Calculated properties

crystal; space group; theory; ρ [g/cc]; ΔE vs. competing phases [meV per atom]; E_coh per atom [eV/atom]
Sr4SbAsO; I4mm; r²SCAN+rVV10; 4.62; -1; 4.22